When Ti:Hf0.5Zr0.5O2 in the antipolar Pbca phase, 6.25 cation% Ti (clamped to the polar phase's (111) plane at -3% biaxial strain, in its own lowest orientation, one quasi-random Hf15Zr15Ti2O64 cell) is calculated with r2SCAN+rVV10, the mean Bader charge of Ti is 2.36 e, the mean Bader charge of Hf is 2.72 e, the mean Bader charge of Zr is 2.68 e and the mean Bader charge of O is -1.34 e.